Compound & Space group & Functional & Result \\
\hline
AlZnZr₄C₂ & P6̄m2 & DFT-r2SCAN & unscreened Drude plasma frequency ħω_p 3.77 eV; minimum Drude plasma frequency over polarization directions 1.75 eV; position of the lowest plasmon resonance 16.40 eV; opaque-surface solar absorptance α_sol 48 %; daylight transmission at 10 nm thickness 39 %; spectral width of the hyperbolic regime 0.00 eV \\
SnRh₂P & Pmmn & DFT-r2SCAN & unscreened Drude plasma frequency ħω_p 4.73 eV; minimum Drude plasma frequency over polarization directions 4.17 eV; position of the lowest plasmon resonance 19.49 eV; opaque-surface solar absorptance α_sol 45 %; daylight transmission at 10 nm thickness 26 %; spectral width of the hyperbolic regime 0.00 eV \\
La2IrPdAu & P4/nmm & DFT-r2SCAN & unscreened Drude plasma frequency ħω_p 3.83 eV; minimum Drude plasma frequency over polarization directions 2.64 eV; position of the lowest plasmon resonance 10.98 eV; opaque-surface solar absorptance α_sol 47 %; daylight transmission at 10 nm thickness 23 %; spectral width of the hyperbolic regime 0.00 eV \\
CaAgO2 & Pmma & DFT-r2SCAN & unscreened Drude plasma frequency ħω_p 3.68 eV; minimum Drude plasma frequency over polarization directions 1.31 eV; position of the lowest plasmon resonance 3.25 eV; above-plasmon transparency window width 0.00 eV; opaque-surface solar absorptance α_sol 57 %; daylight transmission at 10 nm thickness 54 % \\
SnZrSc₂N & P4/mmm & DFT-r2SCAN & unscreened Drude plasma frequency ħω_p 3.84 eV; minimum Drude plasma frequency over polarization directions 3.59 eV; position of the lowest plasmon resonance 16.18 eV; plasmonic figure of merit −ε′/ε″ at 633 nm 0.24; opaque-surface solar absorptance α_sol 49 %; daylight transmission at 10 nm thickness 43 % \\
AlTb & Pbcm & DFT-r2SCAN & unscreened Drude plasma frequency ħω_p 2.21 eV; minimum Drude plasma frequency over polarization directions 1.52 eV; position of the lowest plasmon resonance 13.79 eV; plasmonic figure of merit −ε′/ε″ at 633 nm 0.13; opaque-surface solar absorptance α_sol 42 %; daylight transmission at 10 nm thickness 25 % \\
AuAgY₂ & P4/mmm & DFT-r2SCAN & unscreened Drude plasma frequency ħω_p 5.00 eV; minimum Drude plasma frequency over polarization directions 4.86 eV; position of the lowest plasmon resonance 11.71 eV; plasmonic figure of merit −ε′/ε″ at 633 nm 0.65; opaque-surface solar absorptance α_sol 38 %; daylight transmission at 10 nm thickness 55 % \\
PdZrHf₄ & P4/mmm & DFT-r2SCAN & unscreened Drude plasma frequency ħω_p 3.57 eV; minimum Drude plasma frequency over polarization directions 2.62 eV; position of the lowest plasmon resonance 16.41 eV; plasmonic figure of merit −ε′/ε″ at 633 nm 0.22; opaque-surface solar absorptance α_sol 38 %; daylight transmission at 10 nm thickness 26 % \\